Computed values

Crystal	Symmetry	System	Method	Result
W<sub>2</sub>Rh<sub>9</sub>Ga	P4/mmm, #123	In<sub>Ga</sub> center, site fraction 1/4	DFT (r2SCAN)	DOS near E<sub>F</sub> (about ±0.4 eV) 0.646 states/eV per atom
AgAlTe<sub>2</sub>	-	(010) slab, parent-cubic {110} orientation, thickness of about 9 Å, with replacement of the outermost tellurium by selenium	DFT (PBEsol)	ionization potential (IP) 5.44 eV